a regular Ge-Ge bond with added H near the interface of GeO2 on Ge(001) (in the germanium, 1.1 Å away from interface 1) was studied in TASK (remark: one site in one model; shallow levels aren't counted; the passivant doesn't stay bonded at the defect; the defect moves or rebonds away from this site; includes a wider rearrangement of the stack), where its Fermi-level-independent charge state within the band gap of Ge equals -1 e. Within r²SCAN, near-interface O vacancy in HfO2/Ge(001) (0.4 Å into the amorphous HfO2 from interface 1, the upper (001) face of Ge against HfO2, at a site bonded to 2 Ge + 1 Hf) (remark: one site in one model; shallow levels aren't counted) is found to have a Fermi-level-independent charge state within the band gap of Ge of 0.00 e.